Relaxed structures from a DFT study of Sc on Ga's site in GaP (F-43m)

They can include metastable forms, forms that only their symmetry keeps from distorting, and reference structures, such as a clean host or a free molecule. Many lattices were held, and may come from another functional. Learned potentials proposed many of the starting structures, and made any amorphous part.

A supercell with the defect (107 Ga, 108 P and 1 Sc atoms), relaxed in r2SCAN:
216
Lattice="0 0 16.3558 0 16.3559 0 -16.3559 0 0" pbc="T T T"
Ga -5.455 -0.001 -0.001
Ga -8.178 2.726 -0.001
Ga -10.901 5.453 -0.001
Ga -13.629 8.181 -0.001
Ga 0 10.904 -0.001
Ga -2.727 13.627 -0.001
P -14.906 1.276 1.274
P -1.446 4.172 1.28
P -9.54 1.363 1.363
P -4.092 1.362 1.361
P -12.264 4.091 1.361
P -6.816 4.089 1.363
P -14.991 6.818 1.361
P -9.539 6.817 1.362
P -4.111 6.838 1.36
P -12.265 9.543 1.362
P -6.821 9.547 1.36
P -1.363 9.542 1.363
P -14.993 12.266 1.363
P -9.535 12.26 1.36
P -4.091 12.265 1.362
P -12.243 14.969 1.36
P -6.817 14.991 1.362
P -1.365 14.99 1.361
Ga -8.178 -0.002 2.726
Sc -16.351 2.721 2.731
Ga -10.903 2.726 2.726
Ga -5.453 2.726 2.726
Ga -13.598 5.485 2.728
Ga -8.178 5.453 2.726
Ga -2.757 5.483 2.723
Ga -10.89 8.192 2.725
Ga -5.465 8.191 2.727
Ga 0 8.179 2.726
Ga -13.628 10.904 2.726
Ga -8.178 10.904 2.726
Ga -2.727 10.904 2.726
Ga -10.89 13.616 2.728
Ga -5.466 13.616 2.725
Ga 0 13.629 2.726
Ga -13.598 16.323 2.723
Ga -2.759 16.324 2.728
P -12.265 1.362 4.09
P -6.816 1.363 4.089
P -9.54 4.089 4.089
P -4.092 4.091 4.09
P -12.244 6.838 4.092
P -6.817 6.817 4.09
P -1.365 6.818 4.09
P -14.993 9.542 4.089
P -9.535 9.547 4.092
P -4.091 9.543 4.09
P -12.265 12.265 4.09
P -6.821 12.261 4.092
P -1.363 12.266 4.089
P -14.992 14.991 4.09
P -9.539 14.991 4.09
P -4.112 14.97 4.092
P -1.452 1.276 4.176
P -14.906 4.178 4.176
Ga -10.902 -0.001 5.453
Ga -13.597 2.729 5.485
Ga -8.178 2.726 5.453
Ga -2.759 2.724 5.484
Ga -16.354 5.485 5.484
Ga -10.899 5.454 5.454
Ga -5.455 5.453 5.453
Ga -13.628 8.183 5.454
Ga -8.177 8.179 5.454
Ga -2.727 8.181 5.453
Ga -10.903 10.905 5.454
Ga -5.453 10.903 5.454
Ga 0 10.904 5.454
Ga -13.629 13.628 5.453
Ga -8.179 13.629 5.454
Ga -2.728 13.625 5.454
Ga -0.003 16.324 5.484
Ga -5.457 16.354 5.454
P -14.992 1.362 6.817
P -9.539 1.362 6.817
P -4.112 1.36 6.838
P -12.243 4.092 6.838
P -6.817 4.09 6.817
P -1.365 4.091 6.818
P -14.99 6.838 6.838
P -9.539 6.817 6.817
P -4.089 6.816 6.815
P -12.264 9.543 6.817
P -6.815 9.541 6.817
P -1.364 9.543 6.817
P -14.992 12.265 6.817
P -9.541 12.267 6.816
P -4.091 12.265 6.817
P -12.267 14.993 6.815
P -6.817 14.99 6.817
P -1.366 14.969 6.838
Ga -13.629 -0.001 8.18
Ga -10.89 2.724 8.192
Ga -5.466 2.727 8.192
Ga 0 2.726 8.179
Ga -13.628 5.454 8.183
Ga -8.177 5.454 8.179
Ga -2.727 5.453 8.181
Ga -10.903 8.179 8.179
Ga -5.452 8.178 8.178
Ga -0.002 8.192 8.192
Ga -13.628 10.905 8.179
Ga -8.178 10.904 8.179
Ga -2.728 10.904 8.179
Ga -10.904 13.63 8.178
Ga -5.453 13.629 8.179
Ga 0.002 13.616 8.192
Ga -8.179 16.354 8.179
Ga -2.728 16.354 8.183
P -12.265 1.362 9.543
P -6.821 1.36 9.547
P -1.363 1.363 9.542
P -14.993 4.089 9.542
P -9.535 4.092 9.547
P -4.091 4.09 9.543
P -12.264 6.817 9.543
P -6.815 6.817 9.541
P -1.364 6.817 9.543
P -14.99 9.547 9.547
P -9.54 9.542 9.542
P -4.091 9.541 9.541
P -12.265 12.267 9.541
P -6.816 12.266 9.542
P -1.366 12.26 9.547
P -14.992 14.991 9.543
P -9.541 14.991 9.541
P -4.091 14.99 9.543
Ga 0 -0.002 10.904
Ga -13.628 2.726 10.904
Ga -8.178 2.726 10.904
Ga -2.727 2.726 10.904
Ga -10.903 5.454 10.904
Ga -5.453 5.454 10.904
Ga 0 5.453 10.904
Ga -13.628 8.179 10.905
Ga -8.178 8.179 10.904
Ga -2.728 8.179 10.904
Ga -10.903 10.904 10.904
Ga -5.453 10.904 10.904
Ga 0 10.904 10.904
Ga -13.628 13.629 10.903
Ga -8.178 13.629 10.904
Ga -2.728 13.629 10.904
Ga -10.903 16.354 10.903
Ga -5.453 16.354 10.904
P -14.993 1.363 12.266
P -9.535 1.36 12.261
P -4.091 1.362 12.265
P -12.265 4.09 12.265
P -6.821 4.092 12.261
P -1.363 4.089 12.266
P -14.992 6.817 12.265
P -9.541 6.817 12.267
P -4.091 6.817 12.265
P -12.265 9.541 12.267
P -6.816 9.541 12.266
P -1.366 9.547 12.261
P -14.99 12.261 12.26
P -9.54 12.266 12.266
P -4.091 12.267 12.267
P -12.264 14.99 12.265
P -6.815 14.991 12.267
P -1.364 14.991 12.265
Ga -2.727 -0.001 13.627
Ga -10.89 2.727 13.616
Ga -5.465 2.725 13.617
Ga 0 2.726 13.628
Ga -13.629 5.453 13.627
Ga -8.178 5.454 13.629
Ga -2.728 5.454 13.625
Ga -10.904 8.178 13.629
Ga -5.453 8.179 13.629
Ga 0.001 8.191 13.617
Ga -13.628 10.903 13.629
Ga -8.178 10.904 13.629
Ga -2.728 10.904 13.629
Ga -10.903 13.629 13.629
Ga -5.452 13.63 13.63
Ga -0.002 13.616 13.616
Ga -13.628 16.354 13.625
Ga -8.177 16.354 13.629
P -12.243 1.36 14.969
P -6.817 1.362 14.991
P -1.365 1.362 14.99
P -14.991 4.091 14.99
P -9.539 4.09 14.991
P -4.111 4.092 14.97
P -12.267 6.816 14.992
P -6.817 6.817 14.99
P -1.366 6.838 14.97
P -14.992 9.543 14.991
P -9.541 9.541 14.991
P -4.091 9.543 14.991
P -12.264 12.265 14.99
P -6.815 12.267 14.991
P -1.364 12.265 14.991
P -14.99 14.97 14.969
P -9.539 14.99 14.99
P -4.089 14.993 14.992
Ga -13.598 2.724 16.323
Ga -2.757 2.729 16.325
Ga -0.003 5.483 16.325
Ga -16.354 16.324 16.323
Ga -5.456 5.454 16.354
Ga -8.178 8.179 16.354
Ga -2.728 8.182 16.354
Ga -10.903 10.903 16.354
Ga -5.453 10.904 16.354
Ga -13.628 13.625 16.354
Ga -8.177 13.629 16.354
Ga -10.899 16.354 16.354
